Computed values

PET-MAD-S 1.6 (machine-learned potential) predicts that Cu3 Pt1 Ru1 Ta1 in Cm, #8 (Cm order with 42% unlike pairs) has a Voigt–Reuss–Hill shear modulus of 90.11 GPa, a Hill-averaged Young's modulus of 237.7 GPa, a max. Γ phonon freq. (computed cell) of 391.9 1/cm, a ΔE vs. R3m order of 22.96 meV per atom, a ν_VRH of 0.319 and a polycrystalline P-wave velocity of 4.962 km/s.

r²SCAN predicts that Ag4TeSeS6 in P1 has a theoretical lowest direct bandgap of 1.498 eV.

TASK gives Al1 Fe1 Ga4 in I4/mcm, #140 (+3% uniaxial strain along [110]) a density of states within about 0.4 eV of the Fermi energy of 0.359 states/eV per atom, a spin polarization near EF of -39.14 % and a max. atomic spin moment ms of 1.865 μB.

GGA-PBEsol predicts that BaHfPb2O6 in P4mm (remark: doubtful) has a hole effective mass mh* harmonically averaged over directions of 0.906 mₑ.

PBEsol+SOC gives Al3 Au3 Sc1 Zr2 in Amm2, #38 a volume of 18.1 Å3/atom.

SCAN+rVV10 gives Al1 Au2 Pd2 in I4/mmm, #139 an E_f of -0.58 eV/atom.

SevenNet-l3i5 (machine-learned potential) gives Pd1 Te6 V2 in C2/m, #12 (remark: doubtful: it includes the strain energy of another functional's geometry) an E_f of -0.32 eV/atom.

evGW0@r²SCAN gives Br2 Cl1 Rb3 in P-3m1, #164 a theoretical band gap of 7.59 eV.

r²SCAN+D3(BJ) predicts that Cl4 Os1 in Cmmm, #65 (+1% biaxial strain in the (001) plane) has a volume of 23.9 Å3/atom.

r²SCAN predicts that hexagonal Gd2O3 has a magnetic moment per atom of 2.80 Bohr magnetons per atom.

GGA-PBEsol gives As1 F5 Fr2 O1 in I4mm, #107 (at 4.5 GPa) a theoretical band gap of 2.90 eV.

PET-OMat-S (machine-learned potential) predicts that Cu1 Hg7 in Fmmm, #69 (remark: without LO-TO splitting) has a highest phonon wavenumber at q = 0 (without LO–TO splitting) of 128 1/cm.

r²SCAN+SOC predicts that Te2 V5 in I4/mmm, #139 has a theoretical band gap of 0.00 eV.

rVV10 gives Al4 C1 Cl6 O1 in R3m, #160 (at 1 GPa) (remark: doubtful) a hole effective mass mh* harmonically averaged over directions of 1.630 mₑ.

LDA+U predicts that Ag2 Ba2 O2 Se2 Zn1 in I4/mmm, #139 has a volume of 18.4 Å3/atom.

AM05 predicts that Ag1 K5 O2 Se1 in P4/mmm, #123 (on the lattice of K5AgO2Po) (remark: doubtful) has a hole effective mass mh* harmonically averaged over directions of 2.298 mₑ.

MACE-MPA-0 (machine-learned potential) gives Cu1 Hf2 V3 in R-3m, #166 a volume of 16.0 Å3/atom.

MACE-MPA-0 (machine-learned potential) gives Sr2CaLaNi8 in R3m (at 8 GPa) a volume of 15.4 Å3/atom.

GW (G₀W₀@HSE06) predicts that MgCdS2 in P3m1 has a theoretical lowest direct bandgap of 3.744 eV.

HSE predicts that cubic perovskite LaFeO3 has a max. atomic spin moment ms of 4.261 μB. Experimentally, LaFeO3 (orthorhombic perovskite, Pnma) has an ordered moment of 4.4 μB (for Fe, neutron diffraction).

HSE gives Ca4P2ClI in R-3m an E_f of -1.67 eV/atom.

r²SCAN gives Mg1 Mn1 Se2 in P-4m2, #115 (at 3 GPa) a max. atomic spin moment ms of 4.286 μB.

WC predicts that Co2 Mn1 Tl3 in P4/mmm, #123 has a magnetic moment per atom of 0.92 Bohr magnetons per atom.

GGA-PBEsol predicts that karrooite (MgTi2O5) in Cmcm, #63 (-1.6% biaxial strain in the (010) plane) has a CBM effective mass of 2.16 mₑ.

GGA-PBEsol gives an atomically thin sheet of As5 P1 (remark: doubtful: the gap is so narrow that the bands may be inverted) a hole effective mass mh* harmonically averaged over directions of 0.132 mₑ.

HSE gives Ge5 S2 Se8 in C2/m, #12 a theoretical lowest direct bandgap of 0.559 eV.

r²SCAN predicts that Fe5 Sc4 Zr1 in P4/mmm, #123 has a spin polarization near EF of -59.54 % and a max. atomic spin moment ms of 2.720 μB.

HSE gives Li2 Na1 Rh3 S6 in R-3, #148 a volume of 16.4 Å3/atom.

PET-OMat-S (machine-learned potential) predicts that Ru2RhAgAl6 in Amm2 has a volume of 14.4 Å3/atom.

SOGGA gives Ag2 Cu2 Pt3 in C2/m, #12 (remark: doubtful: it includes the strain energy of another functional's geometry) an E_f of -0.02 eV/atom.

SOGGA11 predicts that In2 O1 Y4 in P2_1/m, #11 has a density of states within about 0.4 eV of the Fermi energy of 0.585 states/eV per atom.

TASK gives C4H12Cl2CoN20 in P4nc, #104 (at 16 GPa) a theoretical band gap of 1.44 eV.